DFT results

Calculations on Mn<sub>6</sub>AuGaC<sub>2</sub> in P4/mmm (+1% (100) biaxial strain) with r2SCAN yield a DOS(E<sub>F</sub>) of 0.463 states/eV per atom, a spin polarization around the Fermi energy of -8.35 % and a largest atomic spin magnetic moment of 3.070 Bohr magnetons.
Calculations on ScCu<sub>2</sub>InO<sub>4</sub> in P-3m1 (-2% (0001) biaxial strain) with PBE yield an E<sub>strained</sub> − E<sub>unstrained</sub> of 7.337 meV/atom and a half-trace of the in-plane stress tensor (compression negative) of -4.176 GPa.
With r2SCAN, we obtain for β-CoAl a density of states within about 0.2 eV of the Fermi energy of 0.351 states/eV per atom and an average Fermi velocity of 3.271 10⁵ m/s.
With PBE, we obtain for Ag in Fm-3m a ν<sub>H</sub> of 0.363, an isotropic aggregate V<sub>P</sub> of 3.587 km s⁻¹, a polycrystalline transverse sound velocity of 1.662 km s⁻¹ and an elastic-constant Debye temperature T<sub>D</sub> of 213.4 K. When Ag (Fm-3m) is measured, the Poisson's ratio is 0.37 (fcc), the longitudinal speed of sound is 3.6 km/s (approximate), the transverse speed of sound is 1.59 km/s (293 K, isotropic solid) and the Debye temperature is 215 K (fcc).
Calculations on Ta<sub>2</sub>VC<sub>3</sub> in Immm (-0.75% (100) biaxial strain) with LDA yield a calculated energy band gap of 0.00 eV.
With PBE, we obtain for HfTiGe<sub>2</sub>O<sub>8</sub> in I-42m (at the lattice parameters of HfTiZr<sub>2</sub>O<sub>8</sub>) a calculated lowest direct bandgap of 0.570 eV.
Calculations on InVCSn in P3m1 with PBE yield a magnetic moment per atom of 0.17 μB/atom.
With HSE06@PBE, we obtain for LiLa2RuO6 in P21/c (-2.25% biaxial strain in the (010) plane) a calculated energy band gap of 2.13 eV.
Calculations on TiPtNi2Si4 in Pm with PBEsol yield a mean atomic volume of 13.4 Å^3/atom.
With MACE-MPA-0 (machine-learned potential), we obtain for ordered Hf<sub>0.5</sub>Ti<sub>0.5</sub>Se<sub>2</sub> in P2<sub>1</sub>/c (pressure: 6 GPa) a H − H(R-3m) of -70.16 meV/atom.
Calculations on Tl<sub>3</sub>Ga<sub>3</sub>Se<sub>5</sub>Te in Cm with PBEsol+D3(BJ) (remark: doubtful: it includes the strain energy of another functional's geometry) yield a ΔE<sub>f</sub> of -0.30 eV/atom.
Calculations on a nanosheet of MoTe<sub>2</sub> with PBEsol yield an IP of 4.93 eV.
Calculations on Ga3AlP4 in Amm2 (+1.5% biaxial strain in the (001) plane) with PBEsol yield a static dielectric constant ε<sub>0</sub> of 12.4.
With PBEsol, we obtain for a sheet of W3Se5S (+0.5% biaxial strain in its plane) (remark: doubtful) an IP of 5.14 eV.
With PBEsol, we obtain for B2 YAu a density of states within about 0.2 eV of the Fermi energy of 0.604 states/eV per atom and an average Fermi velocity of 6.070 10⁵ m/s.
With SevenNet-0 (machine-learned potential), we obtain for KBiTe<sub>2</sub> in R-3m an elastic constant C<sub>44</sub> of 12.83 GPa, a ν<sub>H</sub> of 0.304, an isotropic aggregate V<sub>P</sub> of 2.671 km s⁻¹, a polycrystalline transverse sound velocity of 1.416 km s⁻¹ and an elastic-constant Debye temperature T<sub>D</sub> of 140.1 K.
With PET-OMAD-S+D3(BJ) (machine-learned potential), we obtain for AlN in F-43m a K<sub>0</sub> of 201 GPa. Measurements on AlN (P63mc) find a bulk modulus of 201 GPa (ceramic, hot pressed, 1% porosity).
With PET-OMat-S (machine-learned potential), we obtain for TiMoN<sub>2</sub> in P4/mmm a ΔE<sub>f</sub> of -0.94 eV/atom.
Calculations on VTaC<sub>2</sub> in R-3m (under uniaxial strain of +0.75% in the [0001] direction) with PBE yield a mean strain normal to the load axis of -0.170 %.
With PBEsol, we obtain for Al4PAs3 in Pm (remark: without LO-TO splitting) an ω<sub>max</sub>(Γ) of 407 1/cm.
With PBEsol, we obtain for TiCo2Al in P4/mmm a lowest zone-centre optic mode frequency (negative when imaginary) of 196.8 1/cm.
With PBE, we obtain for ordered Cd<sub>0.8</sub>Hg<sub>0.2</sub>Te in P3m1 (remark: doubtful: it includes the strain energy of another functional's geometry) a ΔE<sub>f</sub> of -0.34 eV/atom.
Calculations on YGa<sub>3</sub> in Pm-3m with SCAN yield a mean atomic volume of 18.9 Å^3/atom.
With optB88-vdW, we obtain for ZrNb<sub>2</sub>N<sub>3</sub> in P-3m1 a ΔE<sub>f</sub> of -1.50 eV/atom.